Calculated properties

Calculations on ordered Mg0.5Cd0.5Se (No. 115) with Boltzmann equation in r2SCAN+rVV10 yield a wave-like tunneling fraction of the lattice thermal conductivity at 300 K from the Boltzmann transport equation with r2SCAN of 0.95 %, a ratio of largest to smallest principal lattice thermal conductivity at 300 K from the phonon Boltzmann equation at the r²SCAN level of 1.20, a κ_lat along the lowest-conductivity axis (T = 300 K, BTE, r²SCAN) of 6.01 W/(m K), an average relative linewidth ⟨Γ/ω⟩ at 300 K from the r2SCAN phonon Boltzmann equation of 1.24 %, an average κ_L at 300 K (BTE, r2SCAN) of 6.82 W/(m K) and an orientationally averaged lattice contribution to the thermal conductivity for a crystallite size of 20 nm at 300 K (vdW-corrected r2SCAN) of 2.12 W/(m K). Calculations on Be2SnGeAs4 (No. 82) with Boltzmann equation in r2SCAN yield a wave-like tunneling fraction of the lattice thermal conductivity at 300 K from the Boltzmann transport equation with r2SCAN of 0.21 %, a ratio of largest to smallest principal lattice thermal conductivity at 300 K from the phonon Boltzmann equation at the r²SCAN level of 1.19, a κ_lat along the lowest-conductivity axis (T = 300 K, BTE, r²SCAN) of 26.80 W/(m K), an average relative linewidth ⟨Γ/ω⟩ at 300 K from the r2SCAN phonon Boltzmann equation of 0.31 % and an average κ_L at 300 K (BTE, r2SCAN) of 30.24 W/(m K). Calculations on Sc2TeO6 (P321) with Boltzmann equation in r2SCAN yield a wave-like tunneling fraction of the lattice thermal conductivity at 300 K from the Boltzmann transport equation with r2SCAN of 7.41 %, a ratio of largest to smallest principal lattice thermal conductivity at 300 K from the phonon Boltzmann equation at the r²SCAN level of 1.14, a κ_lat along the lowest-conductivity axis (T = 300 K, BTE, r²SCAN) of 6.90 W/(m K), an average relative linewidth ⟨Γ/ω⟩ at 300 K from the r2SCAN phonon Boltzmann equation of 1.31 % and a mean phonon thermal conductivity at 300 K calculated with the r2SCAN functional of 7.22 W/(m K). With Boltzmann equation in r2SCAN, we obtain for In6IrO12 (R-3) a wave-like tunneling fraction of the lattice thermal conductivity at 300 K from the Boltzmann transport equation with r2SCAN of 14.14 % and a r2SCAN average phonon linewidth-to-frequency ratio at 300 K of 3.1 %.